SnTe$_{3}$ (#63) by LDA (remark: doubtful: it relaxed to a cell whose proportions differ from the given one's by over 8%) → density of states within about 0.2 eV of the Fermi level 0.466 states/eV per atom, energy relative to the P4/nmm structure 22.25 meV/atom
CuAlTe$_{2}$ (copper aluminum ditelluride) (#84) by HSE → calculated band gap 2.80 eV; vs lab value: CuAlTe2 (chalcopyrite, I-42d): band gap 2.06 eV (300 K)
MnGaGe (#129), ε$_{biax}$ = +1% in the (001) plane by GGA-PBEsol → density of states within about 0.2 eV of the Fermi level 0.663 states/eV per atom, spin polarisation near the Fermi level -58.97 %, largest spin moment on one atom 1.702 μB, energy relative to the unstrained cell 2.425 meV/atom, mean in-plane stress, positive in tension 2.562 GPa; vs lab value: unstrained MnGaGe (Cu2Sb type, P4/nmm): ordered moment 1.66 μB (for Mn, M(I) site)
Li$_{3}$MgTl$_{4}$ (#115) by PET-OMAD-S (machine-learned potential) → volume 22.6 Å³/atom